DFT results

NaAlNb(PO4)3 in R3c was studied in r²SCAN, where its cell volume per atom equals 12.6 Å^3/atom.

Within r²SCAN, Ga1 Mg1 Sn1 in No. 107 is found to have an absorption cross section per unit volume of a small sphere in water from 400 to 700 nm of 4.2 μm²/μm³ and an absorption cross section per unit volume of a small sphere in water from 700 to 1350 nm of 1.8 μm²/μm³.

Fe1 Mo2 Pt1 in No. 123 was studied in r²SCAN, where its ΔE_f equals -0.06 eV/atom.

Ir2 O7 Sr2 in No. 74 was studied in r²SCAN, where its per-atom electron population of the occupied Ir(5d) states equals 6.4, its barycentre of the filled part of the Ir 5d band referenced to the Fermi energy equals -4.17 eV, its per-atom electron population of the occupied O(2p) states equals 5.0 and its barycentre of the filled part of the O 2p band referenced to the Fermi energy equals -3.66 eV.